Computed values

DFT (PBEsol) gives hexagonal Al6BaEuRu4 (P6/mmm) a volume of 18 Å3/atom.